Relaxed structures from a DFT study of a Si dangling bond (backed by three C) near the interface of Al2O3 on 4H-SiC(0001)

They can include metastable forms and reference structures, such as a clean host or a free molecule. Learned potentials proposed many of the starting structures, and made any amorphous part.

A reaction's end (Al50C75ClH3O81Si75), relaxed in HSE06:
285
Lattice="11.0974 0 0 -0.4268 11.0892 0 0.2194 0.2714 24.2736" pbc="T T T"
C 8.167 0.789 0.126
C 10.315 3.077 0.228
C 7.303 3.739 0.218
C 4.273 4.432 0.183
C 6.475 6.649 0.229
C 0.426 8.202 0.21
C 5.576 9.62 0.188
C 0.046 0.084 0.29
C 5.165 1.512 0.322
C 3.42 7.511 0.283
C 8.667 8.905 0.257
C 2.578 10.474 0.274
C 2.206 2.331 0.373
C 1.281 5.23 0.369
C 9.451 5.972 0.431
Si 6.475 0.259 0.808
Si 8.597 2.514 0.796
Si 4.729 6.185 0.773
Si 6.884 8.394 0.797
Si 0.45 1.834 0.884
Si 5.598 3.264 0.85
Si 7.722 5.442 0.907
Si 1.693 7.01 0.87
Si 3.911 9.205 0.908
Si 0.865 9.893 0.886
Si 8.991 10.674 0.859
Si 3.481 1.067 0.987
Si 2.626 4.05 1.004
Si 9.905 7.694 0.992
Si 10.697 4.735 1.058
C 6.463 0.294 2.727
C 8.593 2.518 2.727
C 4.729 6.222 2.709
C 6.9 8.435 2.716
C 3.466 1.056 2.83
C 0.485 1.8 2.778
C 5.596 3.267 2.754
C 2.611 4.023 2.849
C 7.726 5.468 2.792
C 1.744 6.964 2.776
C 9.876 7.703 2.845
C 3.884 9.203 2.78
C 0.909 9.922 2.777
C 9.016 10.665 2.756
C 10.712 4.738 2.887
Si 1.75 0.555 3.418
Si 9.863 1.301 3.393
Si 6.886 2.026 3.366
Si 3.907 2.787 3.436
Si 8.991 4.231 3.433
Si 6.012 4.994 3.389
Si 3.041 5.758 3.416
Si 8.154 7.201 3.407
Si 5.18 7.946 3.358
Si 2.181 8.689 3.411
Si 10.294 9.439 3.417
Si 7.311 10.16 3.376
Si 4.338 10.909 3.414
Si 0.905 3.508 3.461
Si 0.056 6.476 3.461
C 1.757 0.556 5.304
C 9.868 1.304 5.292
C 6.88 2.032 5.274
C 3.9 2.779 5.317
C 0.911 3.51 5.335
C 9.006 4.245 5.317
C 6.018 4.998 5.287
C 3.043 5.744 5.308
C 0.057 6.472 5.335
C 8.156 7.211 5.297
C 5.175 7.949 5.268
C 2.187 8.688 5.303
C 10.297 9.44 5.302
C 7.309 10.164 5.275
C 4.325 10.908 5.299
Si 6.459 0.307 5.91
Si 3.468 1.049 5.923
Si 0.479 1.784 5.935
Si 8.578 2.524 5.926
Si 5.612 3.272 5.918
Si 2.619 4.014 5.937
Si 10.72 4.743 5.943
Si 7.728 5.487 5.92
Si 4.75 6.232 5.922
Si 1.763 6.966 5.944
Si 9.866 7.712 5.923
Si 6.878 8.445 5.911
Si 3.898 9.181 5.918
Si 0.908 9.919 5.928
Si 9.012 10.667 5.914
C 6.451 0.306 7.794
C 3.469 1.052 7.804
C 0.485 1.784 7.816
C 8.575 2.528 7.814
C 5.616 3.277 7.806
C 2.62 4.011 7.822
C 10.724 4.743 7.824
C 7.742 5.493 7.801
C 4.754 6.233 7.814
C 1.764 6.958 7.827
C 9.87 7.715 7.797
C 6.878 8.449 7.796
C 3.895 9.185 7.812
C 0.913 9.913 7.809
C 9.012 10.67 7.797
Si 8.146 0.798 8.435
Si 5.181 1.548 8.421
Si 2.197 2.283 8.443
Si 10.288 3.01 8.433
Si 4.331 4.501 8.436
Si 9.446 5.996 8.439
Si 6.473 6.724 8.437
Si 3.467 7.464 8.446
Si 0.478 8.188 8.446
Si 8.586 8.943 8.427
Si 2.613 10.421 8.447
Si 10.729 11.14 8.43
Si 7.316 3.786 8.458
Si 1.335 5.232 8.463
Si 5.603 9.675 8.452
C 8.125 0.793 10.329
C 5.179 1.562 10.291
C 2.204 2.289 10.348
C 10.276 2.995 10.309
C 4.334 4.5 10.34
C 9.464 6.014 10.308
C 6.482 6.724 10.319
C 3.463 7.458 10.348
C 0.489 8.176 10.335
C 8.587 8.952 10.299
C 2.612 10.431 10.347
C 10.735 11.127 10.312
C 7.325 3.809 10.377
C 1.334 5.215 10.37
C 5.596 9.671 10.355
Si 3.491 1.07 10.949
Si 0.48 1.772 10.894
Si 8.562 2.512 10.895
Si 5.625 3.269 10.936
Si 10.689 4.734 10.94
Si 4.78 6.239 10.854
Si 9.007 10.668 10.899
Si 6.411 0.31 10.974
Si 2.625 4.006 10.957
Si 7.798 5.557 11.029
Si 1.751 6.936 10.969
Si 9.865 7.736 10.953
Si 6.894 8.448 10.979
Si 3.889 9.189 10.958
Si 0.911 9.89 10.952
H 0.506 1.728 12.368
O 10.559 4.655 12.518
O 9.083 10.743 12.533
O 6.195 0.379 12.607
O 3.624 1.149 12.623
O 8.443 2.44 12.556
O 5.597 3.161 12.604
O 2.765 3.982 12.633
O 1.811 6.911 12.624
O 9.759 7.913 12.604
O 6.967 8.338 12.572
O 3.78 9.303 12.599
O 0.884 9.691 12.596
O 8.011 5.739 12.651
Cl 4.859 6.25 12.935
Al 8.128 7.441 13.544
Al 4.261 10.854 13.486
Al 3.984 2.854 13.573
Al 6.902 2.331 13.73
Al 9.362 4.079 13.663
Al 1.97 8.477 13.693
Al 10.162 9.444 13.683
Al 9.566 1.04 13.752
Al 2.608 5.411 13.932
O 10.333 2.607 14.136
O 10.478 11.119 14.41
O 7.958 1.018 14.601
O 5.11 1.869 14.624
O 7.732 3.762 14.572
O 8.701 8.91 14.614
O 2.706 10.128 14.6
O 3.884 4.291 14.788
O 2.804 7.081 14.762
O 0.454 8.77 14.779
O 2.03 1.67 14.87
O 1.265 4.549 14.948
Al 1.09 11.046 14.874
Al 0.713 2.801 15.056
O 9.768 5.199 15.055
O 5.155 10.425 15.134
O 7.643 6.819 15.229
Al 7.962 5.132 15.707
Al 6.675 11.17 15.774
Al 0.146 5.481 15.972
Al 3.81 9.597 16.057
Al 8.149 8.382 16.216
Al 4.729 1.363 16.261
Al 4.418 4.364 16.452
Al 2.809 7.154 16.511
O 10.962 2.383 16.637
Al 0.361 8.618 16.605
O 0.581 10.674 16.622
O 0.944 6.887 16.651
O 6.207 4.36 16.764
O 4.508 7.989 16.832
O 6.394 1.373 16.889
O 2.293 8.876 16.855
O 7.362 10.01 16.897
O 3.47 11.099 17.027
O 4.046 2.747 17.168
O 9.696 8.467 17.155
O 8.869 5.056 17.315
O 3.233 5.522 17.282
Al 0.232 0.938 17.568
O 0.336 4.693 17.633
Al 6.843 2.939 17.693
Al 10.031 3.56 17.745
O 7.283 7.442 17.708
Al 1.916 10.431 17.858
O 8.524 2.615 18.084
Al 5.62 7.773 18.2
O 1.84 1.082 18.389
Al 1.858 5.158 18.422
Al 8.628 6.467 18.357
O 9.652 11.222 18.544
Al 3.265 2.098 18.605
O 0.571 9.065 18.634
Al 7.119 10.306 18.68
O 5.542 9.472 18.891
Al 9.888 9.064 18.975
O 10.621 2.615 19.239
O 2.36 3.545 19.215
Al 9.143 1.453 19.398
O 6.161 3.451 19.364
O 9.806 7.233 19.418
O 2.695 9.979 19.351
O 4.593 1.173 19.497
O 5.355 6.453 19.517
O 7.364 0.805 19.551
O 8.186 9.304 19.617
O 1.683 6.426 19.689
Al 4.304 10.453 19.679
O 8.124 5.507 19.768
Al 1.771 8.417 19.845
Al 6.468 5.109 19.948
Al 0.993 2.836 20.128
Al 5.917 2.041 20.458
O 3.364 8.113 20.624
Al 9.421 6.29 20.924
O 10.201 9.691 20.972
O 1.509 1.368 21.057
Al 4.423 6.882 21.06
O 9.61 1.15 21.203
O 0.668 4.179 21.204
Al 1.499 5.809 21.432
Al 8.509 9.185 21.415
O 4.504 10.311 21.443
Al 11.146 0.257 21.5
O 1.362 9.091 21.529
O 4.417 2.552 21.613
O 3.418 5.466 21.611
O 11.014 6.843 21.735
O 8.273 7.397 21.714
O 7.2 2.335 21.795
O 6.44 5.141 21.786
O 5.72 7.867 21.86
O 9.238 4.697 22.021
Al 3.02 9.324 22.049
O 7.258 10.354 21.976
Al 2.981 1.443 22.136
Al 8.253 0.937 22.384
Al 7.652 3.954 22.524
Al -0.019 8.528 22.53
Al 5.743 9.585 22.497
Al 3.94 4.063 22.625
Al 6.88 6.779 22.574
Al 10.831 4.224 22.746
O 2.756 10.963 23.048
O 3.531 8.059 23.147
O 9.349 9.138 23.135
O 0.375 0.339 23.151
O 2.608 2.816 23.192
O 1.221 5.267 23.231
H 5.36 1.78 23.502
H 9.72 6.294 23.616
